Computed values

rutile GeO2 (P42/mnm), vacancy of Ge, charge -1, spin 1/2, about Cs symmetry, nucleus: O with 2 Ge at 1.76 to 1.77 Å, 2.24 Å from the atom with the most spin, mean of 2 alike
functional: r²SCAN on HSE06 geometries
remark: the state is in doubt
C_Q(¹⁷O): -6.66 MHz
N↑ − N↓ in the atom's Voronoi cell: 0.055 electrons

monoclinic HfO2 (P2_1/c), point defect Ru_i, charge -1, spin 1/2, about C1 symmetry, nucleus: O with 1 Ru at 2.11 Å and 4 Hf at 2.13 to 2.35 Å, 2.11 Å from the atom with the most spin
functional: r²SCAN on HSE06 geometries
remark: this charge is never the stable one
C_Q(¹⁷O): -2.57 MHz
N↑ − N↓ in the atom's Voronoi cell: 0.003 electrons

α-quartz SiO2 (P3_221), point defect Cu_Si, charge -2, spin 1/2, about C2 symmetry, nucleus: O with 2 Si at 1.61 to 1.65 Å, 4.4 Å from the atom with the most spin, mean of 2 alike
functional: r²SCAN on HSE06 geometries
C_Q(¹⁷O): -4.66 MHz
N↑ − N↓ in the atom's Voronoi cell: 0.003 electrons

zincite (ZnO), point defect Au_Zn, charge +2, spin 1/2, about Cs symmetry, nucleus: O with 3 Zn at 1.95 to 2.06 Å and 1 Au at 2.01 Å, 3.48 Å from the atom with the most spin, mean of 2 alike
functional: r²SCAN on HSE06 geometries
C_Q(¹⁷O): -5.85 MHz
N↑ − N↓ in the atom's Voronoi cell: 0.045 electrons

zircon-type HfSiO4, V_Hf–V_O pair, charge -3, spin 1/2, about Cs symmetry, nucleus: O with 1 Si at 1.63 Å and 2 Hf at 2.19 to 2.28 Å, 1.63 Å from the atom with the most spin
functional: PBEsol on HSE06 geometries
remark: the sign means little, as η is near 1
C_Q(¹⁷O): 3.09 MHz

InGaZnO4 (P2/m), Ga_Zn–V_Zn pair, Ga and Zn ordered in rows, charge 0, spin 1/2, about Cs symmetry, nucleus: O with 1 Zn at 2.02 Å and 3 In at 2.15 to 2.19 Å, 2.71 Å from the atom with the most spin
functional: r²SCAN on HSE06 geometries
remark: this charge is never the stable one; the sign means little, as η is near 1
C_Q(¹⁷O): 0.87 MHz

beta-Ga2O3 (C2/m), Co on Ga's site, charge +1, spin 1/2, on the Ga site with 6 O at a mean 2.00 Å, about Cs symmetry, nucleus: O with 1 Co at 1.84 Å and 2 Ga at 1.88 Å, 1.84 Å from the atom with the most spin
functional: r²SCAN on HSE06 geometries
C_Q(¹⁷O): 5.37 MHz
N↑ − N↓ in the atom's Voronoi cell: 0.116 electrons

alpha-Al2O3, point defect V_Al, charge 0, spin 3/2, about C3 symmetry, nucleus: O with 3 Al at 1.87 to 1.94 Å, with the most spin, mean of 3 alike
functional: r²SCAN on HSE06 geometries
remark: the ground state is unsure
C_Q(¹⁷O): -11.4 MHz
N↑ − N↓ in the atom's Voronoi cell: 0.700 electrons

bixbyite In2O3 (Ia-3), N on O's site next to Si on In's site, charge +1, spin 1/2, on the In site with 6 O at a mean 2.19 Å, about C1 symmetry, nucleus: O with 4 In at 2.16 to 2.18 Å, 2.77 Å from the atom with the most spin
functional: r²SCAN on HSE06 geometries
remark: this charge is never the stable one
C_Q(¹⁷O): 1.04 MHz
N↑ − N↓ in the atom's Voronoi cell: 0.028 electrons

baddeleyite (ZrO2), point defect Cu_Zr, charge +2, spin 3/2, about C1 symmetry, nucleus: O with 3 Zr at 2.09 to 2.16 Å, 3.93 Å from the atom with the most spin
functional: PBEsol on HSE06 geometries
remark: a lower, rearranged state exists; the ground state is unsure; the sign means little, as η is near 1
C_Q(¹⁷O): -1.41 MHz

anatase TiO2, Al_Ti–V_O pair, charge +2, spin 1/2, about C1 symmetry, nucleus: O with 3 Ti at 1.90 to 2.03 Å, 2.7 Å from the atom with the most spin
functional: PBEsol on HSE06 geometries
remark: the defect's images may have set the spin's place; the sign means little, as η is near 1
C_Q(¹⁷O): -1.11 MHz